HSE06-D3(BJ) on r2SCAN+rVV10 geometries predicts that one Br atom on a free-standing trigonal prismatic (1H) WS2 monolayer with one top-plane S atom removed (remark: r2SCAN+rVV10 missed the one such barrier measured; bonds of the sheet break open; partly strain, at r2SCAN+rVV10's lattice constant) has an energy relative to an adatom on the pristine sheet, at the transition state for passing through of 6.69 eV.